Simulation summary

Task: estimate the PBEsol result for AlCdZr4C2 [P-6m2].
Answer: electronic density of states near the Fermi level (within about 0.2 eV) 0.583 states/eV per atom

Q: What does rev-vdW-DF2 give for hcp ruthenium [P63/mmc]?
A: The electronic density of states near the Fermi level (within about 0.2 eV) is 0.824 states/eV per atom and the Fermi-surface average of vF is 6.410 10⁵ m/s.

Q: What does PBE give for GeTa2C2Sn [P3m1]?
A: The electronic density of states near the Fermi level (within about 0.2 eV) is 0.538 states/eV per atom.

Task: estimate the LDA result for MoTaSe4 [P-6m2] (+1.2% biaxial strain in the (0001) plane).
Answer: electronic density of states near the Fermi level (within about 0.2 eV) 0.445 states/eV per atom, strain energy Es 4.113 meV atom⁻¹ and mean in-plane stress σ∥ (positive = tensile) 2.700 GPa

Task: estimate the LDA result for monoclinic Cr3Se4 [C2/m] (+2% uniaxial strain along [010], other dimensions held).
Answer: electronic density of states near the Fermi level (within about 0.2 eV) 0.410 states/eV per atom, degree of spin polarisation around EF 27.34 %, highest spin magnetic moment among all atomic sites 3.446 μ_B, strain energy Es 2.671 meV atom⁻¹ and stress along the uniaxial loading direction (positive for tension) 2.414 GPa
Experiment gives unstrained Cr3Se4 (C2/m) an ordered moment of 3 μB (for Cr, 4.2 K, Cr II site).

Task: estimate the LDA result for ordered Co2Ge0.5Si0.5 [P-6m2] (at 6 GPa).
Answer: electronic density of states near the Fermi level (within about 0.2 eV) 0.915 states/eV per atom

Task: estimate the PBEsol result for Hf2TiMoC4 [C2/m].
Answer: electronic density of states near the Fermi level (within about 0.2 eV) 0.342 states/eV per atom

Q: What does SCAN give for NbWO4 [Cmmm]?
A: The electronic density of states near the Fermi level (within about 0.2 eV) is 0.462 states/eV per atom.

Task: estimate the SCAN result for As (arsenic) [Pm-3m].
Answer: electronic density of states near the Fermi level (within about 0.2 eV) 0.394 states/eV per atom

Task: estimate the r²SCAN result for A15 Ti3Hg [Pm-3n].
Answer: electronic density of states near the Fermi level (within about 0.2 eV) 0.754 states/eV per atom

Q: What does SCAN give for ordered InAs0.25Sb0.75 [P3m1]?
A: The electronic density of states near the Fermi level (within about 0.2 eV) is 0.032 states/eV per atom.

Task: estimate the r²SCAN result for ordered W0.5Mo0.5 [Cmmm].
Answer: electronic density of states near the Fermi level (within about 0.2 eV) 0.477 states/eV per atom and Fermi-surface average of vF 8.069 10⁵ m/s